Computed values

formula; symmetry; case; lab value; theory; result
KNa2Cl3; Immm, #71; -; -; r2SCAN+D3(BJ); conduction-band effective mass 0.42 m_0
SnGeSe2; P21/m; -; -; rev-vdW-DF2; calculated band gap 0.52 eV
ZrHf3O8; P2/m, #10; neutral Zr_Hf (site 1 of 2), cell size N_atoms = 24; -; r2SCAN meta-GGA; "mean outward relaxation of the nearest neighbours around the defect 0.019 Å; maximum atomic displacement in the host lattice 0.021 Å"
B1 NaI(110); -; 9.1 Å thick; NaI (Fm-3m): ionisation energy 7.26 eV (photoelectric threshold); HSE06 hybrid DFT; ionization potential 6.41 eV
Au3Cd2(001); C2/m, #12; 14.2 Å thick; -; DFT (PBE); calculated band gap 0.00 eV
LiLaSnP2; Pmmm, #47; -; -; DFT (PBEsol); ΔH_f -0.79 eV atom⁻¹
Mg2SnSiO6; R3; Ti substituting for Sn, 1 in 4; -; r2SCAN meta-GGA; "cell parameter a 5.001 Å; unit-cell parameter c 13.62 Å; mean distance between the dopant and its 6 nearest neighbours 1.978 Å; relative change in volume per atom -1.198 %"
CuPt-ordered GaAlAs2(11-20); -; 10.1 Å thick; -; revPBE+D3(BJ); E_vac − E_CBM 4.27 eV